Computed values

According to DFT (r2SCAN), Fe replacing Nb in niobium trialuminide [I4/mmm, tetragonal] (remark: not checked against measurements) has a dissolution energy of Fe with elemental bulk Fe and Nb as reference states of 1.68 eV.
According to LAK ΔSCF on r²SCAN geometries, a hydroxyl's O at an O vacancy holding two H (charge +2) in amorphous In-Ga-Zn oxide (In:Ga:Zn = 3:2:1) (remark: a learned potential made the glass) has an O 1s ΔBE spread (1σ over 8 sites) of 0.35 eV.